We ran DFT-r2SCAN on neutral V_In (4-fold site) in Al1 As1 In2 N2 (P3m1, #156) (24 atoms/cell) and found that its density of states N(E) averaged over approximately E_F ± 0.4 eV is 0.371 states/eV per atom. When Li substituting for Ge in Hf2Ge (I4/mcm) (1 in 8) is calculated with r2SCAN+SOC, the density of states N(E) averaged over approximately E_F ± 0.4 eV is 0.550 states/eV per atom. We ran DFT-PBEsol on Zn_Al (site 1 of 4) in Al7 Co3 Cu4 (P4/mmm, #123) (7.14% Zn-doped) and found that its density of states N(E) averaged over approximately E_F ± 0.4 eV is 0.363 states/eV per atom, its spin polarisation of the electronic states near the Fermi level is -1.32 % and its highest spin magnetic moment among all atomic sites is 0.500 Bohr magnetons. When Zr_Hf in Bi1 Hf1 Mg1 (I4/mmm, #139) (1 in every 10 substituted) is calculated with r2SCAN+SOC, the density of states N(E) averaged over approximately E_F ± 0.4 eV is 0.422 states/eV per atom. We ran DFT-PBEsol on Be_Ni (14-fold site) in Ge1 Ni2 (P63/mmc, #194) (1 in every 24 substituted) and found that its density of states N(E) averaged over approximately E_F ± 0.4 eV is 0.536 states/eV per atom. We ran DFT-r2SCAN on I substituting for Te in Pd6SnTe2 (P-62m) (1 in 6) and found that its density of states N(E) averaged over approximately E_F ± 0.4 eV is 0.417 states/eV per atom. When W_Ta in Pt2 Ru1 Ta1 (P4/mmm, #123) (1 in every 8 substituted) is calculated with rVV10, the density of states N(E) averaged over approximately E_F ± 0.4 eV is 0.544 states/eV per atom. We ran HLE17 on Mn1 Ni6 Zn1 (P4/mmm, #123) and found that its density of states N(E) averaged over approximately E_F ± 0.4 eV is 0.745 states/eV per atom, its spin polarisation of the electronic states near the Fermi level is -57.52 % and its highest spin magnetic moment among all atomic sites is 3.937 Bohr magnetons. We ran r2SCAN+SOC on neutral Pt_Sb (site 2 of 3) in Ni3 Pt1 Sb4 Sr2 (P-4m2, #115) (30 atoms/cell) and found that its density of states N(E) averaged over approximately E_F ± 0.4 eV is 0.581 states/eV per atom. We ran HISS on Co8 Rh1 S8 (I4/mmm, #139) (remark: doubtful: the cell isn't fully relaxed) and found that its density of states N(E) averaged over approximately E_F ± 0.4 eV is 0.275 states/eV per atom. When neutral V_La (next to 16 Al) in Al7 Au1 La2 (P4mm, #99) (40 atoms/cell) is calculated with DFT-PBEsol, the density of states N(E) averaged over approximately E_F ± 0.4 eV is 0.341 states/eV per atom. When Ni4 Pd1 W1 (F-43m, #216) is calculated with DFT-HSE06, the density of states N(E) averaged over approximately E_F ± 0.4 eV is 0.557 states/eV per atom.